Calculated properties

* hafnium sulfide (HfS$_{2}$), 2D slab: DFT (PBE) electron affinity 5.22 eV
* Hf2ZrSe6 (C2/m), sheet, 2 layers: HSE06 hybrid DFT electron affinity 4.94 eV
* GaSe (P-6m2), sheet, 2 layers: PBEsol+D3(BJ) electron affinity 4.08 eV [lab value: GaSe (phase not stated): electron affinity = 3.35 eV]
* trigonal MoSeTe (P$\bar{3}$m1, trigonal), 2D slab, 2-layer: RPBE electron affinity 4.27 eV
* chalcopyrite ZnSnAs$_{2}$ (I$\bar{4}$2d, tetragonal), (110)-oriented surface, 6.2 Å thick film: PW91 electron affinity 4.74 eV
* zircon-type ScPO$_{4}$, (110)-oriented surface, 9.3 Å thick film: r2SCAN+rVV10 electron affinity 3.42 eV
* intermetallic Li$_{3}$LaBi$_{2}$, (10$\bar{1}$0) surface slab, approximately 12 Å thick: HSE06 hybrid DFT (remark: doubtful: the step to a band edge, which was taken from another method's bands, may not hold here) electron affinity 3.59 eV
* diamond-cubic Ge (Fd-3m), (111) surface, 13.3 Å film, hydrogen-capped: r2SCAN meta-GGA electron affinity 4.07 eV